According to r2SCAN meta-GGA, Sc4MgRh2 (R-3m) has a zz component of the Mg electric-field-gradient tensor in its principal axis system of 0.62 ×10²¹ V/m², a η of the EFG at Mg of 0.00, a magnitude of the Mg quadrupole coupling constant of 2.97 MHz, a highest Mg NQR frequency of 0.890 MHz, a zz component of the Rh electric-field-gradient tensor in its principal axis system of 17.2 ×10²¹ V/m² and a η of the EFG at Rh of 0.00. At the r2SCAN meta-GGA level, Pd7AgSb2 (I4/mmm) shows a zz component of the Ag electric-field-gradient tensor in its principal axis system of 0.57 ×10²¹ V/m², a η of the EFG at Ag of 0.00, a zz component of the Sb electric-field-gradient tensor in its principal axis system of -7.96 ×10²¹ V/m², a η of the EFG at Sb of 0.00, a magnitude of the Sb quadrupole coupling constant of 104 MHz and a highest Sb NQR frequency of 31.3 MHz. At the r²SCAN+rVV10 level, MgGa<sub>2</sub>Se<sub>4</sub> (R-3m, No. 166) shows a zz component of the Mg electric-field-gradient tensor in its principal axis system of -0.083 ×10²¹ V/m², a η of the EFG at Mg of 0.00, a magnitude of the Mg quadrupole coupling constant of 0.401 MHz, a highest Mg NQR frequency of 0.120 MHz, a zz component of the Ga electric-field-gradient tensor in its principal axis system of -6.31 ×10²¹ V/m² and a η of the EFG at Ga of 0.00. According to r²SCAN+rVV10, Rb<sub>2</sub>K<sub>3</sub>LiI<sub>6</sub> (C2/m, No. 12) has a zz component of the Rb electric-field-gradient tensor in its principal axis system of 1.06 ×10²¹ V/m², a η of the EFG at Rb of 0.24, a magnitude of the Rb quadrupole coupling constant of 3.43 MHz, a highest Rb NQR frequency of 1.73 MHz, a zz component of the Li electric-field-gradient tensor in its principal axis system of -0.025 ×10²¹ V/m² and a η of the EFG at Li of 0.27. At the r2SCAN meta-GGA level, BaAg<sub>2</sub>GaGe (P4/nmm, No. 129) shows a zz component of the Ba electric-field-gradient tensor in its principal axis system of 3.39 ×10²¹ V/m², a η of the EFG at Ba of 0.00, a magnitude of the Ba quadrupole coupling constant of 19.3 MHz, a highest Ba NQR frequency of 9.67 MHz, a zz component of the Ga electric-field-gradient tensor in its principal axis system of -2.52 ×10²¹ V/m² and a η of the EFG at Ga of 0.00. At the r²SCAN+rVV10 level, Ba<sub>2</sub>AuZn (R3m, No. 160) shows a zz component of the Zn electric-field-gradient tensor in its principal axis system of 7.27 ×10²¹ V/m², a η of the EFG at Zn of 0.00, a magnitude of the Zn quadrupole coupling constant of 21.4 MHz and a highest Zn NQR frequency of 6.43 MHz. According to r2SCAN meta-GGA, ZrTiCSe (P-3m1, No. 164) has a zz component of the Zr electric-field-gradient tensor in its principal axis system of 1.41 ×10²¹ V/m², a η of the EFG at Zr of 0.00, a magnitude of the Zr quadrupole coupling constant of 6.02 MHz, a highest Zr NQR frequency of 1.81 MHz, a zz component of the Ti electric-field-gradient tensor in its principal axis system of 1.13 ×10²¹ V/m² and a η of the EFG at Ti of 0.00. At the r²SCAN+rVV10 level, Y<sub>4</sub>IrTe<sub>2</sub>S (P2/m, No. 10) shows a zz component of the S electric-field-gradient tensor in its principal axis system of -1.26 ×10²¹ V/m², a η of the EFG at S of 0.33, a magnitude of the S quadrupole coupling constant of 2.11 MHz and a highest S NQR frequency of 1.07 MHz. At the r2SCAN meta-GGA level, LuYN<sub>2</sub> (R-3m, No. 166) shows a zz component of the Lu electric-field-gradient tensor in its principal axis system of 1.98 ×10²¹ V/m², a η of the EFG at Lu of 0.00, a magnitude of the Lu quadrupole coupling constant of 167 MHz, a highest Lu NQR frequency of 35.7 MHz, a zz component of the Y electric-field-gradient tensor in its principal axis system of -0.98 ×10²¹ V/m² and a η of the EFG at Y of 0.00. According to r2SCAN meta-GGA, LuAg<sub>6</sub>O<sub>8</sub>Cl (Fm-3m, No. 225) has a zz component of the Ag electric-field-gradient tensor in its principal axis system of -4.45 ×10²¹ V/m², a η of the EFG at Ag of 0.82, a zz component of the Lu electric-field-gradient tensor in its principal axis system of 0.00 ×10²¹ V/m², a zz component of the Cl electric-field-gradient tensor in its principal axis system of 0.00 ×10²¹ V/m², a zz component of the O electric-field-gradient tensor in its principal axis system of -11.0 ×10²¹ V/m² and a η of the EFG at O of 0.00. According to r2SCAN meta-GGA, Zr<sub>6</sub>Ru<sub>5</sub>Pd (Immm, No. 71) has a zz component of the Pd electric-field-gradient tensor in its principal axis system of 1.42 ×10²¹ V/m², a η of the EFG at Pd of 0.41, a magnitude of the Pd quadrupole coupling constant of 22.7 MHz and a highest Pd NQR frequency of 6.61 MHz. At the r2SCAN meta-GGA level, ScIr<sub>2</sub>Si<sub>2</sub> (P4/nmm, No. 129) shows a zz component of the Sc electric-field-gradient tensor in its principal axis system of 1.98 ×10²¹ V/m², a η of the EFG at Sc of 0.00, a magnitude of the Sc quadrupole coupling constant of 10.5 MHz and a highest Sc NQR frequency of 2.26 MHz. At the r2SCAN meta-GGA level, CaRh<sub>3</sub>C (Pm-3m, No. 221) shows a zz component of the Ca electric-field-gradient tensor in its principal axis system of 0.00 ×10²¹ V/m², a zz component of the Rh electric-field-gradient tensor in its principal axis system of -0.13 ×10²¹ V/m², a η of the EFG at Rh of 0.00 and a zz component of the C electric-field-gradient tensor in its principal axis system of 0.00 ×10²¹ V/m². At the r2SCAN meta-GGA level, RaMgCr<sub>2</sub>O<sub>8</sub> (P-3m1, No. 164) shows a zz component of the Ra electric-field-gradient tensor in its principal axis system of -31.2 ×10²¹ V/m², a η of the EFG at Ra of 0.00, a zz component of the Mg electric-field-gradient tensor in its principal axis system of -0.49 ×10²¹ V/m², a η of the EFG at Mg of 0.00, a magnitude of the Mg quadrupole coupling constant of 2.36 MHz and a highest Mg NQR frequency of 0.709 MHz. At the r²SCAN+rVV10 level, C<sub>6</sub>H<sub>8</sub>MnN<sub>8</sub>O<sub>4</sub> (Pnnm, No. 58) shows a zz component of the Mn electric-field-gradient tensor in its principal axis system of 5.05 ×10²¹ V/m², a η of the EFG at Mn of 0.08, a magnitude of the Mn quadrupole coupling constant of 40.3 MHz, a highest Mn NQR frequency of 12.1 MHz, a zz component of the O electric-field-gradient tensor in its principal axis system of -12.0 ×10²¹ V/m² and a η of the EFG at O of 0.51. According to r²SCAN+rVV10, CsEuMgTe₃ (Cmcm) has a zz component of the Cs electric-field-gradient tensor in its principal axis system of 2.21 ×10²¹ V/m², a η of the EFG at Cs of 0.10, a magnitude of the Cs quadrupole coupling constant of 0.183 MHz, a highest Cs NQR frequency of 0.039 MHz, a zz component of the Eu electric-field-gradient tensor in its principal axis system of 1.93 ×10²¹ V/m² and a η of the EFG at Eu of 0.89. According to r2SCAN meta-GGA, NaCeClF<sub>4</sub> (C2/m, No. 12) has a zz component of the Cl electric-field-gradient tensor in its principal axis system of 3.76 ×10²¹ V/m², a η of the EFG at Cl of 0.85, a magnitude of the Cl quadrupole coupling constant of 7.42 MHz and a highest Cl NQR frequency of 4.13 MHz. According to r²SCAN+rVV10, In<sub>3</sub>Sn<sub>3</sub>Se<sub>8</sub> (R-3m, No. 166) has a zz component of the Sn electric-field-gradient tensor in its principal axis system of 2.30 ×10²¹ V/m² and a η of the EFG at Sn of 0.57. According to r²SCAN+rVV10, Cs<sub>2</sub>SiTe<sub>2</sub>Se (C2/m, No. 12) has a zz component of the Si electric-field-gradient tensor in its principal axis system of -2.75 ×10²¹ V/m², a η of the EFG at Si of 0.73, a zz component of the Se electric-field-gradient tensor in its principal axis system of -30.7 ×10²¹ V/m² and a η of the EFG at Se of 0.47. At the r²SCAN+U level, CaCuPtO<sub>4</sub> (Imma, No. 74) shows a zz component of the Ca electric-field-gradient tensor in its principal axis system of -1.30 ×10²¹ V/m², a η of the EFG at Ca of 0.08, a magnitude of the Ca quadrupole coupling constant of 1.29 MHz, a highest Ca NQR frequency of 0.276 MHz, a zz component of the Cu electric-field-gradient tensor in its principal axis system of -14.3 ×10²¹ V/m² and a η of the EFG at Cu of 0.22. According to r²SCAN+U, Rb4AcNp3O12 (C2/m) has a zz component of the Ac electric-field-gradient tensor in its principal axis system of 5.10 ×10²¹ V/m² and a η of the EFG at Ac of 0.01. According to r2SCAN meta-GGA, Au<sub>8</sub>Sn (Immm, No. 71) has a zz component of the Sn electric-field-gradient tensor in its principal axis system of -0.86 ×10²¹ V/m² and a η of the EFG at Sn of 0.55. According to r2SCAN meta-GGA, EuRuRhGe2 (I-4m2) has a zz component of the Eu electric-field-gradient tensor in its principal axis system of -14.4 ×10²¹ V/m², a η of the EFG at Eu of 0.00, a magnitude of the Eu quadrupole coupling constant of 315 MHz, a highest Eu NQR frequency of 94.4 MHz, a zz component of the Ru electric-field-gradient tensor in its principal axis system of 1.18 ×10²¹ V/m² and a η of the EFG at Ru of 0.00. According to r2SCAN meta-GGA, CeOs<sub>2</sub>Si<sub>2</sub> (I4/mmm, No. 139) has a zz component of the Si electric-field-gradient tensor in its principal axis system of 2.25 ×10²¹ V/m² and a η of the EFG at Si of 0.00. At the r2SCAN meta-GGA level, millerite-type NiSe shows a zz component of the Ni electric-field-gradient tensor in its principal axis system of -5.06 ×10²¹ V/m², a η of the EFG at Ni of 0.19, a magnitude of the Ni quadrupole coupling constant of 19.8 MHz, a highest Ni NQR frequency of 9.97 MHz, a zz component of the Se electric-field-gradient tensor in its principal axis system of -1.70 ×10²¹ V/m² and a η of the EFG at Se of 0.96. At the r²SCAN+rVV10 level, PtIn<sub>2</sub>Bi<sub>2</sub>Se<sub>2</sub> (C2/m, No. 12) shows a zz component of the In electric-field-gradient tensor in its principal axis system of -17.4 ×10²¹ V/m², a η of the EFG at In of 0.04, a magnitude of the In quadrupole coupling constant of 326 MHz, a highest In NQR frequency of 54.3 MHz, a zz component of the Bi electric-field-gradient tensor in its principal axis system of -36.6 ×10²¹ V/m² and a η of the EFG at Bi of 0.82. At the r2SCAN meta-GGA level, La<sub>3</sub>Cu<sub>2</sub>Sn<sub>3</sub> (Cmcm, No. 63) shows a zz component of the Cu electric-field-gradient tensor in its principal axis system of 0.85 ×10²¹ V/m², a η of the EFG at Cu of 0.67, a magnitude of the Cu quadrupole coupling constant of 4.50 MHz and a highest Cu NQR frequency of 2.41 MHz. According to r2SCAN meta-GGA, AgGa<sub>3</sub>Al (Pmma, No. 51) has a zz component of the Ag electric-field-gradient tensor in its principal axis system of 6.15 ×10²¹ V/m², a η of the EFG at Ag of 0.31, a zz component of the Al electric-field-gradient tensor in its principal axis system of 1.84 ×10²¹ V/m², a η of the EFG at Al of 0.43, a magnitude of the Al quadrupole coupling constant of 6.54 MHz and a highest Al NQR frequency of 1.90 MHz. According to r2SCAN meta-GGA, K<sub>3</sub>U<sub>2</sub>TiS<sub>6</sub> (C2/m, No. 12) has a zz component of the Ti electric-field-gradient tensor in its principal axis system of -3.63 ×10²¹ V/m², a η of the EFG at Ti of 0.00, a magnitude of the Ti quadrupole coupling constant of 21.7 MHz and a highest Ti NQR frequency of 4.64 MHz. At the r2SCAN meta-GGA level, Ca<sub>2</sub>LaSiN (P4/mmm, No. 123) shows a zz component of the Ca electric-field-gradient tensor in its principal axis system of -8.57 ×10²¹ V/m², a η of the EFG at Ca of 0.01, a magnitude of the Ca quadrupole coupling constant of 8.45 MHz, a highest Ca NQR frequency of 1.81 MHz, a zz component of the La electric-field-gradient tensor in its principal axis system of -27.8 ×10²¹ V/m² and a η of the EFG at La of 0.00. At the r²SCAN+rVV10 level, Ba<sub>6</sub>Bi<sub>3</sub>O<sub>2</sub> (I4/mmm, No. 139) shows a zz component of the O electric-field-gradient tensor in its principal axis system of -0.27 ×10²¹ V/m², a η of the EFG at O of 0.00, a magnitude of the O quadrupole coupling constant of 0.164 MHz and a highest O NQR frequency of 0.049 MHz. At the r²SCAN+U level, Ba<sub>4</sub>Y<sub>2</sub>Cu<sub>6</sub>O<sub>13</sub> (Fmmm, No. 69) shows a zz component of the Ba electric-field-gradient tensor in its principal axis system of 10.0 ×10²¹ V/m², a η of the EFG at Ba of 0.39, a magnitude of the Ba quadrupole coupling constant of 57.1 MHz, a highest Ba NQR frequency of 29.3 MHz, a zz component of the Y electric-field-gradient tensor in its principal axis system of -2.49 ×10²¹ V/m² and a η of the EFG at Y of 0.45.